{"compound": "Ti2CoIr", "space_group": "P4/mmm, no. 123", "method": "r²SCAN", "magnetic moment per atom [μ_B/atom]": 0.00}
{"compound": "Y7Pd2S2", "space_group": "Imm2", "method": "r²SCAN", "average Bader volume of Y [Å3]": 19.5, "average Bader volume of Pd [Å3]": 37.4, "average Bader volume of S [Å3]": 28.8}